Al2SeS in Pmn21, +0.8% uniaxial strain along [100] by HSE06@PBE => calculated band-gap energy 2.5 eV
IrAl₂ intermetallic in P4/mmm, under uniaxial strain of +1.5% in the [110] direction by DFT (PBEsol) => mean density of states in a window of roughly ±0.2 eV centred on E_F 0.327 states/eV per atom, avg. Fermi velocity v_F 8.338 10⁵ m/s, strain energy 1.221 meV/atom, applied uniaxial stress (σ > 0 for tension) 1.597 GPa